DFT results

Crystal, Symmetry, Method, ΔEf [eV atom⁻¹]
ordered Ba0.5Ca0.5Cl2, "P21/c, #14", r²SCAN+rVV10, -2.89
AgVO3, R32, DFT-PBE, -1.67